Simulation summary

- cubic Y2O3 (Ia-3), F on O's site next to interstitial H, charge -1, spin 1/2, about C1 symmetry, nucleus: Y with 5 O at 2.20 to 2.34 Å and 1 F at 2.35 Å, with the most spin: HSE (remark: hardly checked against measurements for such a metal; the orbital term is left out, and may be large; the isotropic part lacks core polarization) isotropic ⁸⁹Y hyperfine coupling a -53.8 MHz, axial ⁸⁹Y hyperfine coupling b (A∥ = a + 2b) -2.63 MHz